DFT results

[r2SCAN+U] cubic spinel calcium ferrite: largest atomic moment = 4.02 μB, magnetisation = 0.00 T, lead of parallel spins over the best other order = -17 meV per magnetic atom; vs experiment: CaFe2O4 (Pnma): ordered moment 4 μB (for Fe, 4.2 K)
[DFT (r2SCAN)] BaNi2P3 (space group Cmcm): product of λ and the phonons' mean square energy = 186 meV², logarithmic mean energy of the phonons that couple in r2SCAN, with any correction for spin-orbit coupling = 15.2 meV